Compound; Space group; System; Theory; Remark; Result
Fe2(SO4)3; R-3; -; r²SCAN+U; -; magnetic moment per atom 0.00 μB/atom
CdP4; P21/c; interstitial H atom (H_i), under the most favorable growth conditions for the defect; r²SCAN with HSE06 band edges; -; ΔH_f (E_F = E_VBM + E_g/2) 1.56 eV
CuIn0.375B0.625Se2; I-42d; random alloy; r2SCAN meta-GGA; -; V/N 19.6 A^3/atom
NaErO2; C2/c; O vacancy defect (VO), Wyck. 8f, x/a = 0.21, y/b = 0.44, z/c = 0.21; r²SCAN with HSE06 band edges; -; "number of unpaired electrons per defect of charge +2 0.00; number of unpaired electrons per defect of charge +1 1; number of unpaired electrons per defect of charge 0 0.00"
matlockite-type BiOCl; -; antisite O on the Cl sublattice (OCl), under the most favorable growth conditions for the defect; r²SCAN+rVV10 with HSE06 band edges; -; ΔH_f (E_F = E_VBM + E_g/2) 1.05 eV
LuMoO4Br; P-1; (001) surface, ending in O over Br and Mo, from the bulk band edges; r2SCAN meta-GGA; -; CBM depth below vacuum 6.05 eV
ScTi9N9; P-1; (-121) surface, ending in ScTi9N9 over ScTi9N9; r2SCAN meta-GGA; -; "out-of-plane displacement of outer nitrogen atoms (positive away from the slab centre) 0.05 angstrom; out-of-plane displacement of outer scandium atoms (positive away from the slab centre) 0.08 angstrom"
BaLaAuSeS2; Cmcm; Y on Ba's site; r²SCAN+rVV10 with HSE06 band edges; further charges may be stable; "(-/+) charge transition level above the VBM 1.76 eV; (-/+) charge transition level below the CBM 0.68 eV"
TaMo5; C2/m; (20-1) face, top layer TaMo2, then 3 Mo; r2SCAN meta-GGA; -; E_vac − E_F 4.59 eV
hexagonal BN; -; antisite B on the N sublattice next to Be substituting for B (BN–BeB); r2SCAN meta-GGA; -; "association energy for (B_N-Be_B)^0 formed from B_N^0 + Be_B^0 (positive means attraction) 2.11 eV; association energy for (B_N-Be_B)^- formed from B_N^0 + Be_B^- (positive means attraction) 0.13 eV; association energy for (B_N-Be_B)^2- formed from B_N^- + Be_B^- (positive means attraction) -0.92 eV"
SrZn2Sb2; P-3m1; Li substituting for Zn (LiZn), under the most favorable growth conditions for the defect; r²SCAN+rVV10 with HSE06 band edges; -; "formation energy (charge 0, Fermi level at VBM) -0.09 eV; formation energy (charge -1, Fermi level at VBM) -0.07 eV"
defect chalcopyrite HgGa2S4; -; (100) face, top layer half a plane of S, then half a plane of S and HgGa2; r2SCAN meta-GGA; -; E_surf 0.47 J/m^2
La2O3; P-3m1; Cu migration by the interstitial mechanism, hexagonal, charge +1; r2SCAN meta-GGA; -; "migration barrier within the (0 0 1) plane 0.29 eV; E_m (3D, upper bound) 0.92 eV"
arsenopyrite-type RuSbS; -; F substituting for S (FS), under the most favorable growth conditions for the defect; r²SCAN with HSE06 band edges; -; ΔH_f (E_F = E_VBM + E_g/2) 2.08 eV
α-Al4SiC4; -; B substituting for Si (BSi); HSE06 hybrid DFT; further charges may be stable; "(-/0) charge transition level above the VBM 0.54 eV; (-/0) charge transition level below the CBM 1.39 eV"
Ga2GeSe; I-42d; antisite Ge on the Ga sublattice (GeGa), under the most favorable growth conditions for the defect; r²SCAN with HSE06 band edges; -; ΔH_f (E_F = E_VBM + E_g/2) 0.91 eV